formula  functional  remark  E_m of the substitutional Ti–W vacancy pair along [11̄0] [eV]  E_m of the substitutional Ti–W vacancy pair along [221̄] [eV]  activation energy for migration of the Ti interstitial or interstitialcy along [11̄0] [eV]  activation energy for migration of the Ti interstitial or interstitialcy along [221̄] [eV]
Ti diffusion along the Σ9 (114)[1-10] symmetric tilt grain boundary in bcc W  DFT (r2SCAN)  this method missed its lab check  2.57  2.70  1.52  2.43